Computed values

compound	symmetry	case	method	remark	result
α-Sn	Fd-3m	-	MS0	-	average DOS within approximately ±0.2 eV of the Fermi level 0.057 states/eV per atom
NiRuVSi3	Pmm2	-	r2SCAN+rVV10	-	average DOS within approximately ±0.2 eV of the Fermi level 0.427 states/eV per atom
palladium diselenide (PdSe2)	P63/mmc	-	r2SCAN+rVV10	-	average DOS within approximately ±0.2 eV of the Fermi level 0.530 states/eV per atom; E − E_1T 284.7 meV atom⁻¹
IrCo4Ti	F-43m	-	WC	-	average DOS within approximately ±0.2 eV of the Fermi level 1.246 states/eV per atom; spin polarization P close to the Fermi level -60.07 %; largest local spin magnetic moment μ_spin 1.539 Bohr magnetons
ordered ScAs0.5Sb0.5	R-3m	-0.75% biaxial strain in the (10-10) plane	hybrid DFT (HSE06)	-	average DOS within approximately ±0.2 eV of the Fermi level 0.117 states/eV per atom
Nb3MoRu2	P4/mmm	-1.5% uniaxial strain along [001]	revTPSS	doubtful: the k-mesh, or the interpolation on it, may be too coarse	average DOS within approximately ±0.2 eV of the Fermi level 0.766 states/eV per atom
NiPd5Ge4	Pm	-1.5% uniaxial strain along [100]	DFT (PBEsol)	-	average DOS within approximately ±0.2 eV of the Fermi level 0.202 states/eV per atom; E_strained − E_unstrained 0.735 meV atom⁻¹; applied uniaxial stress (σ > 0 for tension) -0.972 GPa
Cd2MgCaBa2N2As2	Cm	-	DFT-LDA	-	average DOS within approximately ±0.2 eV of the Fermi level 0.051 states/eV per atom
Al4Fe3Mn2	P-3m1	at 12 GPa	PBEsol+SOC	-	average DOS within approximately ±0.2 eV of the Fermi level 0.839 states/eV per atom; largest local spin magnetic moment μ_spin 1.527 Bohr magnetons; maximum absolute local orbital moment 0.039 Bohr magnetons
Ni2PdLu3	P4/mmm	-1% biaxial strain in the (100) plane	WC	-	average DOS within approximately ±0.2 eV of the Fermi level 0.602 states/eV per atom
ScRhSnAl4	P4/mmm	-	HISS	-	average DOS within approximately ±0.2 eV of the Fermi level 0.233 states/eV per atom
Pt6MoNb	P4/mmm	-	DFT (PBEsol)	-	average DOS within approximately ±0.2 eV of the Fermi level 0.968 states/eV per atom; spin polarization P close to the Fermi level 36.77 %; largest local spin magnetic moment μ_spin 1.473 Bohr magnetons
Al6AgCo	R-3	-	BEEF-vdW	-	average DOS within approximately ±0.2 eV of the Fermi level 0.459 states/eV per atom
In5N2Sb3	Imm2	+0.8% uniaxial strain along [010]	DFT (r2SCAN)	-	average DOS within approximately ±0.2 eV of the Fermi level 0.236 states/eV per atom; E_strained − E_unstrained 0.357 meV atom⁻¹; applied uniaxial stress (σ > 0 for tension) 0.732 GPa
Rh3Zr2Y2	R-3m	-	BEEF-vdW	-	average DOS within approximately ±0.2 eV of the Fermi level 0.705 states/eV per atom
CoRuMoNb	F-43m	+1.2% uniaxial strain along [111]	DFT (r2SCAN)	-	average DOS within approximately ±0.2 eV of the Fermi level 0.892 states/eV per atom; Fermi-surface average of v_F 3.214 10⁵ m/s; spin polarization P close to the Fermi level 4.70 %; largest local spin magnetic moment μ_spin 1.956 Bohr magnetons
VTiCSi	P-3m1	-1.6% uniaxial strain along [0001]	DFT (PBEsol)	-	average DOS within approximately ±0.2 eV of the Fermi level 0.418 states/eV per atom; E_strained − E_unstrained 2.534 meV atom⁻¹; applied uniaxial stress (σ > 0 for tension) -4.579 GPa
Nb2Hf2Ge3	C2/m	-	DFT (PBEsol)	-	average DOS within approximately ±0.2 eV of the Fermi level 0.391 states/eV per atom
In4C3	R-3m	-	DFT-LDA	-	average DOS within approximately ±0.2 eV of the Fermi level 0.055 states/eV per atom
HfNi2Al5	I4/mmm	-3% biaxial strain in the (001) plane	vdW-DF3-opt1	-	average DOS within approximately ±0.2 eV of the Fermi level 0.268 states/eV per atom; E_strained − E_unstrained 21.45 meV atom⁻¹; mean in-plane stress σ_∥ (positive = tensile) -8.364 GPa
Ga2B2As3Sb	P3m1	+2% biaxial strain in the (10-10) plane	DFT-LDA	-	average DOS within approximately ±0.2 eV of the Fermi level 0.191 states/eV per atom
Mn2SnGe	I4mm	+2% biaxial strain in the (001) plane	r2SCAN+SOC	-	average DOS within approximately ±0.2 eV of the Fermi level 0.743 states/eV per atom; Fermi-surface average of v_F 1.330 10⁵ m/s; E_strained − E_unstrained 9.543 meV atom⁻¹; mean in-plane stress σ_∥ (positive = tensile) 4.888 GPa
GaNbHfC	P-6m2	-	TM	-	average DOS within approximately ±0.2 eV of the Fermi level 0.290 states/eV per atom
NiTi3S6	R-3	+1.6% biaxial strain in the (0001) plane	DFT-LDA	-	average DOS within approximately ±0.2 eV of the Fermi level 0.384 states/eV per atom
Co3RhRu3	R3m	-	DFT (r2SCAN)	-	average DOS within approximately ±0.2 eV of the Fermi level 1.002 states/eV per atom; spin polarization P close to the Fermi level -13.22 %; largest local spin magnetic moment μ_spin 2.045 Bohr magnetons
Pb4Se5S	C2/m	on the lattice of Sn4Se5S	DFT-LDA	-	average DOS within approximately ±0.2 eV of the Fermi level 0.174 states/eV per atom
Mg4CuZnGa2	R-3m	-	DFT (r2SCAN)	-	average DOS within approximately ±0.2 eV of the Fermi level 0.304 states/eV per atom
PdNiLa4N4	Cmmm	+1.2% biaxial strain in the (001) plane	DFT (PBEsol)	-	average DOS within approximately ±0.2 eV of the Fermi level 0.219 states/eV per atom; E_strained − E_unstrained 3.742 meV atom⁻¹; mean in-plane stress σ_∥ (positive = tensile) 2.960 GPa
PbSiGe2	Amm2	+1.6% uniaxial strain along [100], other dimensions held	hybrid DFT (HSE06)	-	average DOS within approximately ±0.2 eV of the Fermi level 0.038 states/eV per atom
Al2Cu4NiTi	Pmmm	+2% biaxial strain in the (010) plane	HSEsol	-	average DOS within approximately ±0.2 eV of the Fermi level 0.420 states/eV per atom
Mo2Ga2C	P63/mmc	-1.6% uniaxial strain along [0001]	optPBE-vdW	-	average DOS within approximately ±0.2 eV of the Fermi level 0.451 states/eV per atom; E_strained − E_unstrained 3.202 meV atom⁻¹; applied uniaxial stress (σ > 0 for tension) -4.487 GPa
VTaHfN3	P3m1	-	DFT (PBEsol)	-	average DOS within approximately ±0.2 eV of the Fermi level 0.567 states/eV per atom